PtAl₄Sn in P4/mmm, #123
functional: PET-OMat-S (machine-learned potential)
remark: without LO-TO splitting
top zone-centre optical mode: 299 cm-1

chalcopyrite silver aluminum ditelluride, uniaxially strained by +1.6% along [110], zero transverse strain
functional: r²SCAN
wavenumber of the lowest-lying optical phonon at the Brillouin zone centre (negative if imaginary): 32.68 cm-1
one-third of the trace of the high-frequency dielectric tensor: 7.565
zero-frequency electronic refractive index (directional average): 2.750